Computed values

We ran RPBE-D3//r²SCAN+rVV10 on BF3 on trimethylsilylated α-cristobalite SiO2(101) (2.4 OSiMe3 and 2.4 OH per nm²) (non-dissociative adsorption, θ = 0.61 nm⁻²) (remark: not checked against measurements; distant slab atoms move, so it may depend on the cell's size; one of several forms of this termination) and found that its adsorbate binding energy Eb (more negative = stronger binding) is -0.26 eV. When gaseous IrBr4 (name: iridium tetrabromide) is calculated with B2GP-PLYP-D3(BJ)//ωB97X-D3(BJ) (remark: not checked against measurements; a ground state's spin is unsure), the vertical ionization energy is 8.70 eV, the adiabatic ionization potential is 8.47 eV, the EA (vertical) is 3.12 eV and the AEA is 4.12 eV. When Ni incorporated on the Hf sublattice (Ni_Hf) in m-HfO2 is calculated with DFT-r2SCAN, the nearest-neighbour Ni–O distance, charge state -3 is 1.92 Å, the off-centre displacement of the Ni atom at charge -3 is 0.85 Å, the nearest-neighbour Ni–O distance, charge state -4 is 1.78 Å and the off-centre displacement of the Ni atom at charge -4 is 1.38 Å. When an m-ZrO2 (-111) slab in vacuum (P21/c, 10 cation layers) (pristine surface) is calculated with r²SCAN on r²SCAN+rVV10 geometries (remark: not checked against measurements), the surface energy per unit area (mean of both faces) is 1.14 J m-2, the relative energy ΔE referenced to monoclinic P21/c bulk is 157.2 meV per cation and the size of the vacuum-level shift from one face to the other is 0.00 eV. We ran ωB97M-V//ωB97X-D3(BJ) on the reaction SiCl3Br(g) + e⁻ → SiCl3⁺(g) + Br(g) + 2e⁻ (remark: not checked against measurements) and found that its thermodynamic threshold energy at 0 K is 11.66 eV. We ran DFT-HSE06 on the Σ9 (111)/(-1-15)[1-10] asymmetric tilt grain boundary in diamond-cubic Si (remark: not checked against measurements) and found that its γGB is 0.716 J m-2. When the aqueous cleavage of the Si-N bond of Si(OSiH3)(NH2)2-NHSiH3 (a cluster model of silicon oxynitride) by water (helped by H3PO4) (3 further explicit waters, etchant at 1 mol/L, associative path) is calculated with ωB97M-V/SMD//B3LYP-D4 (remark: this method missed its lab check), the Gibbs free energy of intermediate 7 (adduct) relative to the separated reactants at 25 °C is -4.3 kJ/mol, the Gibbs energy of the eighth transition state relative to the separated reactants (Si-N breaks, 25 °C) is 12.6 kJ/mol and the ΔG(separated reactants → product complex) at 25 °C is -68.7 kJ/mol. When SrGaGe [P6_3/mmc, No. 194] (r2SCAN lattice parameters and atomic positions) is calculated with DFT-r2SCAN, the Fermi velocity averaged over the Fermi surface is 5.00 ×10⁵ m/s. When gaseous Cu(hfac)2(PH3) (hfac: hexafluoroacetylacetonato) is calculated with PBE0-D3(BJ), the Cu-O bond distance, center to ligand is 1.933 Å, the Cu-P bond distance, center to ligand is 2.787 Å, the q_IAO of the central Cu is 1.30 e and the q_Bader(Cu), central atom is 1.26 e. We ran DFT-HSE06 on a complex of C incorporated on the Al sublattice and N incorporated on the O sublattice (C_Al–N_O) in α-Al2O3 [R-3c, No. 167] (charge +1, spin 1/2, about C1 symmetry, nucleus: Al with 5 O at 1.84 to 1.97 Å and 1 N at 2.05 Å, 2.05 Å from the atom with the most spin) (remark: this charge is never the stable one; the isotropic part lacks core polarization) and found that its a_iso(²⁷Al) is -12.8 MHz and its axial part b of the aluminum-27 hyperfine interaction (A∥ = A_iso + 2b) is 1.32 MHz. When an isolated pair of neutral Ga and W atoms (lowest electronic state found, head-on collision, by centre-of-mass energy) is calculated with scalar-relativistic ωB97M-V (remark: not checked against measurements; lacks spin-orbit coupling, which matters here), the r_min at 1 eV is 1.988 Å, the r_min at 3 eV is 1.863 Å, the r_min at 10 eV is 1.634 Å, the r_min at 30 eV is 1.388 Å and the r_min at 100 eV is 1.117 Å. We ran RPBE at r²SCAN's lattice on a complex of B incorporated on the Be sublattice and interstitial H (B_Be–H_i) in alpha-BeO (defect charge -2, C1 point symmetry) and found that its B–H bond length at the defect is 1.145 Å.